First-principles data

Q: What does GGA-PBE give for CdSnF₆ (No. 148) ((0001) in-plane biaxial strain of +4.5%, no out-of-plane cell relaxation)?
A: The average of the two in-plane principal stresses (tension taken as positive) is 0.877 GPa.

Q: What does PET-OMat-S+D3(BJ) (machine-learned potential) give for Cs₃Cl₂Br (No. 71)?
A: The isotropic shear modulus μ (Hill approximation) is 5.99 GPa and the E_Hill is 15.65 GPa.

Q: What does GGA-PBE give for Ca₂Mg₄AsBi₃ (No. 8) (+2.4% [001] uniaxial strain, lateral dimensions fixed)?
A: The CBM effective mass is 0.04 m0.

Q: What does MACE-MPA-0 (machine-learned potential) give for HfCoNi₂Si₄ (No. 6) (remark: without LO-TO splitting)?
A: The ω_max(Γ) is 410 1/cm.

Task: estimate the DFT-LDA result for YGa₂N₃ (No. 11).
Answer: CBM effective mass 0.26 m0

Task: estimate the GGA-PBEsol result for MgZnHgTe₃ (No. 44).
Answer: direction-averaged hole mass m_h (harmonic mean) 0.178 m0

Task: estimate the r2SCAN meta-GGA result for Sn₂GeC (No. 115) ((001) in-plane biaxial strain of +2%, no out-of-plane cell relaxation).
Answer: theoretical bandgap 0.0 eV

Q: What does vdW-DF2 give for a sheet of As2O3?
A: The ionization energy is 6.3 eV.

Task: estimate the PW91 result for BP (Fm-3m).
Answer: electronic DOS in a window of about ±0.2 eV centered on the Fermi energy 0.370 states/eV per atom and Fermi velocity averaged over the Fermi surface 11.12 10⁵ m/s

Task: estimate the MACE-MPA-0+D3(BJ) (machine-learned potential) result for InGa5P3As3 (Pm).
Answer: bulk modulus B 77 GPa

Task: estimate the GGA-PBE result for a 2D form of HfSeTe (+3% in-plane biaxial strain) (remark: without LO-TO splitting).
Answer: ω_max(Γ) 190 1/cm

Q: What does WC give for PbSbAsO₆ (No. 149)?
A: The theoretical bandgap is 1.7 eV.